First-principles data

We ran PBE+D3(BJ) on a two-dimensional crystal of rhombohedral CdSnS₃ (R3m, No. 160) (2L) and found that its cleavage energy E_cl is 0.48 J/m².